We ran r²SCAN + SOC on conduction electrons in karrooite (MgTi2O5) and found that its Seebeck coefficient at 600 K (doping 1e+18 per cm³) is -736 μV/K, its Seebeck coefficient at 600 K (doping 1e+19 per cm³) is -537 μV/K, its Seebeck coefficient at 600 K (doping 1e+20 per cm³) is -339 μV/K and its Seebeck coefficient at 600 K (doping 1e+21 per cm³) is -145 μV/K.

When conduction electrons in delafossite LuAgO2 [R-3m] is calculated with HSE06 + SOC, the Seebeck coefficient at 600 K (doping 1e+18 per cm³) is -517 μV/K, the Seebeck coefficient at 600 K (doping 1e+19 per cm³) is -321 μV/K, the Seebeck coefficient at 600 K (doping 1e+20 per cm³) is -143 μV/K and the Seebeck coefficient at 600 K (doping 1e+21 per cm³) is -41 μV/K.

We ran HSE06 + SOC on hole transport in LaAlTe2 [Pm] and found that its Seebeck coefficient at 600 K (doping 1e+18 per cm³) is 413 μV/K, its Seebeck coefficient at 600 K (doping 1e+19 per cm³) is 236 μV/K and its Seebeck coefficient at 600 K (doping 1e+20 per cm³) is 108 μV/K.

We ran r²SCAN + SOC on conduction electrons in LuBiO3 [C2/c] and found that its Seebeck coefficient at 600 K (doping 1e+18 per cm³) is -563 μV/K, its Seebeck coefficient at 600 K (doping 1e+19 per cm³) is -366 μV/K, its Seebeck coefficient at 600 K (doping 1e+20 per cm³) is -187 μV/K and its Seebeck coefficient at 600 K (doping 1e+21 per cm³) is -76 μV/K.

When hole transport in Ba5Se4S [Immm] is calculated with r²SCAN + SOC, the Seebeck coefficient at 600 K (doping 1e+18 per cm³) is 670 μV/K, the Seebeck coefficient at 600 K (doping 1e+19 per cm³) is 472 μV/K, the Seebeck coefficient at 600 K (doping 1e+20 per cm³) is 281 μV/K and the Seebeck coefficient at 600 K (doping 1e+21 per cm³) is 128 μV/K.

When electrons in Zn2SnO4 [Cmmm] is calculated with HSE06 + SOC, the Seebeck coefficient at 600 K (doping 1e+18 per cm³) is -400 μV/K, the Seebeck coefficient at 600 K (doping 1e+19 per cm³) is -210 μV/K and the Seebeck coefficient at 600 K (doping 1e+20 per cm³) is -68 μV/K.

We ran HSE06 + SOC on conduction electrons in NaNbN2 [R-3m] and found that its Seebeck coefficient at 600 K (doping 1e+18 per cm³) is -647 μV/K, its Seebeck coefficient at 600 K (doping 1e+19 per cm³) is -449 μV/K, its Seebeck coefficient at 600 K (doping 1e+20 per cm³) is -258 μV/K and its Seebeck coefficient at 600 K (doping 1e+21 per cm³) is -111 μV/K.

We ran r²SCAN + SOC on holes in BaCaAlF7 [P2/c] (remark: The holes are so heavy that they may hop rather than move in bands, which the calculation assumes) and found that its Seebeck coefficient at 600 K (doping 1e+18 per cm³) is 776 μV/K, its Seebeck coefficient at 600 K (doping 1e+19 per cm³) is 578 μV/K, its Seebeck coefficient at 600 K (doping 1e+20 per cm³) is 379 μV/K and its Seebeck coefficient at 600 K (doping 1e+21 per cm³) is 175 μV/K.

We ran r²SCAN + SOC on conduction electrons in Ca2MgBi2 [Cmc21] (remark: The undoped crystal's own electrons and holes change the coefficient by 10 μV/K or more up to 10¹⁸ per cm³ at 300 K, up to 10¹⁹ at 600 K and up to 10¹⁹ at 900 K, and the second set's often at heavier doping and lower temperature too. Those values hang on the gap, and on giving electrons and holes the same relaxation time. r2SCAN usually makes a gap too narrow. HSE06 gives these bands a gap of 0.20 eV) and found that its Seebeck coefficient at 600 K (doping 1e+18 per cm³) is -43 μV/K, its Seebeck coefficient at 600 K (doping 1e+19 per cm³) is -217 μV/K and its Seebeck coefficient at 600 K (doping 1e+20 per cm³) is -115 μV/K.

We ran r²SCAN + SOC on conduction electrons in NaNbS2 [P63/mmc] (remark: The undoped crystal's own electrons and holes change the coefficient by 10 μV/K or more up to 10¹⁹ per cm³ at 900 K, and the second set's often at heavier doping and lower temperature too. Those values hang on the gap, and on giving electrons and holes the same relaxation time. r2SCAN usually makes a gap too narrow. HSE06 gives these bands a gap of 1.12 eV) and found that its Seebeck coefficient at 600 K (doping 1e+18 per cm³) is -688 μV/K, its Seebeck coefficient at 600 K (doping 1e+19 per cm³) is -494 μV/K, its Seebeck coefficient at 600 K (doping 1e+20 per cm³) is -299 μV/K and its Seebeck coefficient at 600 K (doping 1e+21 per cm³) is -122 μV/K.

We ran HSE06 + SOC on hole transport in Na2CrO4 [Cmcm] and found that its Seebeck coefficient at 600 K (doping 1e+18 per cm³) is 781 μV/K, its Seebeck coefficient at 600 K (doping 1e+19 per cm³) is 583 μV/K, its Seebeck coefficient at 600 K (doping 1e+20 per cm³) is 386 μV/K and its Seebeck coefficient at 600 K (doping 1e+21 per cm³) is 202 μV/K.

We ran HSE06 + SOC on holes in Bi2Si2O7 [C2/m] and found that its Seebeck coefficient at 600 K (doping 1e+18 per cm³) is 646 μV/K, its Seebeck coefficient at 600 K (doping 1e+19 per cm³) is 448 μV/K, its Seebeck coefficient at 600 K (doping 1e+20 per cm³) is 254 μV/K and its Seebeck coefficient at 600 K (doping 1e+21 per cm³) is 90 μV/K.

We ran r²SCAN + SOC on electrons in Cu2HgGeSeS3 [Cm] (remark: The undoped crystal's own electrons and holes change the coefficient by 10 μV/K or more up to 10¹⁸ per cm³ at 600 K and up to 10¹⁹ at 900 K, and the second set's often at heavier doping and lower temperature too. Those values hang on the gap, and on giving electrons and holes the same relaxation time. r2SCAN usually makes a gap too narrow. HSE06 gives these bands a gap of 0.95 eV) and found that its Seebeck coefficient at 600 K (doping 1e+18 per cm³) is -148 μV/K, its Seebeck coefficient at 600 K (doping 1e+19 per cm³) is -126 μV/K and its Seebeck coefficient at 600 K (doping 1e+20 per cm³) is -81 μV/K.

We ran r²SCAN + SOC on hole transport in Cu2MgGeSe4 [I-42m] (remark: The undoped crystal's own electrons and holes change the coefficient by 10 μV/K or more up to 10¹⁸ per cm³ at 600 K and up to 10¹⁹ at 900 K, and the second set's often at heavier doping and lower temperature too. Those values, of which some even have their sign reversed, hang on the gap, and on giving electrons and holes the same relaxation time. r2SCAN usually makes a gap too narrow. HSE06 gives these bands a gap of 1.15 eV) and found that its Seebeck coefficient at 600 K (doping 1e+18 per cm³) is 284 μV/K, its Seebeck coefficient at 600 K (doping 1e+19 per cm³) is 463 μV/K, its Seebeck coefficient at 600 K (doping 1e+20 per cm³) is 281 μV/K and its Seebeck coefficient at 600 K (doping 1e+21 per cm³) is 128 μV/K.

When holes in BaGe6N8 [Imm2] is calculated with HSE06 + SOC, the Seebeck coefficient at 600 K (doping 1e+18 per cm³) is 747 μV/K, the Seebeck coefficient at 600 K (doping 1e+19 per cm³) is 549 μV/K, the Seebeck coefficient at 600 K (doping 1e+20 per cm³) is 352 μV/K and the Seebeck coefficient at 600 K (doping 1e+21 per cm³) is 163 μV/K.

We ran r²SCAN + SOC on electrons in Sb2O3 [Pccn] and found that its Seebeck coefficient at 600 K (doping 1e+18 per cm³) is -574 μV/K, its Seebeck coefficient at 600 K (doping 1e+19 per cm³) is -376 μV/K, its Seebeck coefficient at 600 K (doping 1e+20 per cm³) is -190 μV/K and its Seebeck coefficient at 600 K (doping 1e+21 per cm³) is -66 μV/K.

When holes in CaCl2·2H2O [Pbcn] is calculated with HSE06 + SOC, the Seebeck coefficient at 600 K (doping 1e+18 per cm³) is 820 μV/K, the Seebeck coefficient at 600 K (doping 1e+19 per cm³) is 621 μV/K, the Seebeck coefficient at 600 K (doping 1e+20 per cm³) is 423 μV/K and the Seebeck coefficient at 600 K (doping 1e+21 per cm³) is 221 μV/K.

We ran r²SCAN + SOC on conduction electrons in Mg2PdO4 [Cmmm] and found that its Seebeck coefficient at 600 K (doping 1e+18 per cm³) is -721 μV/K, its Seebeck coefficient at 600 K (doping 1e+19 per cm³) is -523 μV/K, its Seebeck coefficient at 600 K (doping 1e+20 per cm³) is -327 μV/K and its Seebeck coefficient at 600 K (doping 1e+21 per cm³) is -148 μV/K.

When hole transport in PtAsP [P213] is calculated with HSE06 + SOC, the Seebeck coefficient at 600 K (doping 1e+18 per cm³) is 607 μV/K, the Seebeck coefficient at 600 K (doping 1e+19 per cm³) is 410 μV/K, the Seebeck coefficient at 600 K (doping 1e+20 per cm³) is 224 μV/K and the Seebeck coefficient at 600 K (doping 1e+21 per cm³) is 78 μV/K.

When hole transport in fergusonite HoNbO4 is calculated with r²SCAN + SOC, the Seebeck coefficient at 600 K (doping 1e+18 per cm³) is 743 μV/K, the Seebeck coefficient at 600 K (doping 1e+19 per cm³) is 545 μV/K, the Seebeck coefficient at 600 K (doping 1e+20 per cm³) is 350 μV/K and the Seebeck coefficient at 600 K (doping 1e+21 per cm³) is 174 μV/K.

We ran r²SCAN + SOC on conduction electrons in Ba2TeO5 [C2/c] and found that its Seebeck coefficient at 600 K (doping 1e+18 per cm³) is -516 μV/K, its Seebeck coefficient at 600 K (doping 1e+19 per cm³) is -320 μV/K, its Seebeck coefficient at 600 K (doping 1e+20 per cm³) is -143 μV/K and its Seebeck coefficient at 600 K (doping 1e+21 per cm³) is -42 μV/K.

We ran HSE06 + SOC on holes in KNaSO4 [P3m1] (remark: The holes are so heavy that they may hop rather than move in bands, which the calculation assumes) and found that its Seebeck coefficient at 600 K (doping 1e+18 per cm³) is 860 μV/K, its Seebeck coefficient at 600 K (doping 1e+19 per cm³) is 662 μV/K, its Seebeck coefficient at 600 K (doping 1e+20 per cm³) is 463 μV/K and its Seebeck coefficient at 600 K (doping 1e+21 per cm³) is 264 μV/K.

When hole transport in Cu2ZnSnSe3S [Cm] is calculated with r²SCAN + SOC (remark: The undoped crystal's own electrons and holes change the coefficient by 10 μV/K or more up to 10¹⁹ per cm³ at 300 K, up to 10²⁰ at 600 K and up to 10²⁰ at 900 K, and the second set's often at heavier doping and lower temperature too. Those values, of which some even have their sign reversed, hang on the gap, and on giving electrons and holes the same relaxation time. r2SCAN usually makes a gap too narrow. HSE06 gives these bands a gap of 0.68 eV), the Seebeck coefficient at 600 K (doping 1e+18 per cm³) is -51 μV/K, the Seebeck coefficient at 600 K (doping 1e+19 per cm³) is 60 μV/K, the Seebeck coefficient at 600 K (doping 1e+20 per cm³) is 245 μV/K and the Seebeck coefficient at 600 K (doping 1e+21 per cm³) is 117 μV/K.

We ran HSE06 + SOC on hole transport in Ba2CaTeO6 [Fm-3m] and found that its Seebeck coefficient at 600 K (doping 1e+18 per cm³) is 819 μV/K, its Seebeck coefficient at 600 K (doping 1e+19 per cm³) is 621 μV/K, its Seebeck coefficient at 600 K (doping 1e+20 per cm³) is 423 μV/K and its Seebeck coefficient at 600 K (doping 1e+21 per cm³) is 225 μV/K.